Computed values

Ga₂Zn₄Y₃ (C2/m, no. 12)
functional: r2SCAN
(ρλ)_max (worst transport axis): 17.5 ×10⁻¹⁶ Ω m²